Calculated properties

rVV10 run on ordered Zr0.2Ti0.8Se2 (P-3m1, No. 164) finished: volume = 23.1 Å³/atom
DFT-LDA run on AgNi2VS4 (P-42m), +2% biaxial strain in the (001) plane, other dimensions held finished: calculated band gap = 0.00 eV
DFT (PBEsol) run on Fe2AgGa3 (P4/mmm), no spin finished: volume = 13.1 Å³/atom
MACE-MPA-0 (machine-learned potential) run on Nb2AlGa (P2/c) finished: volume = 16.6 Å³/atom
sX-LDA run on Sb4SSe3Te2 (R3m) finished: calculated smallest direct gap = 0.540 eV
HSE06 hybrid DFT run on Mo2CrN (P6_3/mmc, No. 194) finished: net magnetic moment = 0.71 μB/atom
r²SCAN+D3(BJ) run on C5H4N2O2 (P21/m) (remark: doubtful) finished: mean electron effective mass = 2.96 m_e
DFT (PBEsol) run on Ta2Ni3PdAu2 (I2_12_12_1, No. 24) finished: calculated band gap = 0.00 eV